Computed values

Q: What does DFT (PBEsol) give for Sn randomly substituted for Rh in Rh (Fm$\bar{3}$m) (5.8 per 100 lattice sites)?
A: The density is 12.5 g/cm³ and the relative volume difference from the pristine crystal with the same number of sites (uncertain by 0.5 percentage points or more) is 2.5 %.

Q: What does rev-vdW-DF2 give for solid PbZn(hfac)4 (molecular crystal, space group P21/c, 8 formula units per primitive cell, an ordered model of a disordered crystal) (remark: the crystal wasn't fully relaxed)?
A: The density is 2.464 g/cm³ and the unique-axis lattice constant is 14.578 angstrom.

Q: What does DFT (PBEsol) give for Ti$_{54}$Al$_{36}$N$_{10}$ in amorphous form (melt-quenched) (remark: a learned potential made the glass)?
A: The density is 4.02 g/cm³.

Task: estimate the r2SCAN+rVV10 result for t-phase ZrO$_2$ (space group P42/nmc) with 3.12 cation% Si and 3.12 cation% Ti (stress-free, one quasi-random Zr30SiTiO64 cell).
Answer: density 5.949 g/cm³ and effective polar phonon frequency 221 cm⁻¹

Task: estimate the DFT (PBEsol) result for antisite mixing between the sublattices of Pt$_2$Al$_3$ (P$\bar{3}$m1) (long-range order parameter 0.00, where 1 is ordered and 0 random) (remark: the lattice partly rebuilt itself on relaxing; a cell changed shape, which a film might not allow; not fully relaxed).
Answer: density 9.68 g/cm³ and relative volume difference from the pristine crystal with the same number of sites (uncertain by 0.5 percentage points or more) 1.8 %

Task: estimate the r2SCAN+rVV10 result for La,V-codoped polar orthorhombic ZrO$_2$ (Pca2₁) with 9.38% La and 9.38% V on the cation sites (stress-free, one quasi-random Zr26La3V3O64 cell) (remark: the polar phase is strongly distorted).
Answer: density 5.856 g/cm³ and effective polar phonon frequency 257 cm⁻¹

Task: estimate the DFT (PBEsol) result for As randomly substituted for W in W (Im$\bar{3}$m) (3.0 per 100 lattice sites).
Answer: density 19.3 g/cm³ and relative volume difference from the pristine crystal with the same number of sites (uncertain by 0.5 percentage points or more) -0.2 %

Q: What does DFT (PBEsol) give for Nb randomly substituted for Al in NiAl (Pm$\bar{3}$m) (2.8 per 100 lattice sites, or 6% of the Al sites, begun with parallel moments)?
A: The density is 6.24 g/cm³ and the relative volume difference from the pristine crystal with the same number of sites (uncertain by 0.5 percentage points or more) is 1.9 %.